Calculated properties

formula; case; theory; remark; ¹⁷O quadrupole coupling C_Q (eQV_zz/h) [MHz]; quadrupolar asymmetry parameter η_Q
indium gallium oxide (amorphous, 1 In per 2 Ga); O atom (bonded to 1 In and 2 Ga at 1.84 to 2.22 Å), defect-free, melt-quenched sample 8; r2SCAN; "such values missed their lab check; a learned potential made the glass"; 4.51; 0.58